| compound | symmetry | case | theory | result |
|---|---|---|---|---|
| alpha-molybdenum disilicide | - | Mo 3d5/2 XPS peak | hybrid DFT (HSE06) | binding energy below the Fermi energy 226.47 eV |
| tetragonal vanadium diantimonide | I4/mcm, tetragonal | V 2p XPS peak, reference: vanadium, in space group 229 | DFT (r2SCAN) | binding energy below the Fermi energy 511.84 eV; core-hole screening contribution to the binding energy shift -0.70 eV |